Simulation summary

According to r²SCAN, diamond-cubic Ge (Fd-3m) has a calculated band-gap energy of 0.36 eV.
At the WC level, Ba2SnPbO6 (P4/mmm, no. 123) shows a volume per atom of 15.3 Å3/atom.
At the WC level, BaSrZr2O6 (Amm2) shows a hole effective mass mh* harmonically averaged over directions of 1.278 m_e.
At the PET-MAD-S 1.6 (machine-learned potential) level, In4GaAlN6 (Cm, no. 8) shows a Debye temperature (elastic) of 468.3 K.